- amorphous Si₂₈B₂₄N₅₄C₈H₁₀ cell representing SiBCN with 8 at.% H, reaction B-C + NH3 → B-NH2 + H-C of one molecule with one B-C bond, for one typical 1.55 Å bond joining the target B (neighbors: 2 N, 1 C) to the leaving C (neighbors: 2 B, 2 Si, angles to this bond 99°, 111° and 118°): r2SCAN+rVV10 (remark: the glass is a bond-switching model; this glass's gap and easiest reactions may be those of defects) ΔE_ZPE at the TS (vs. free gas + empty glass) -0.02 eV, zero-point energy correction to the reaction energy (relative to the free gas and the empty glass) 0.13 eV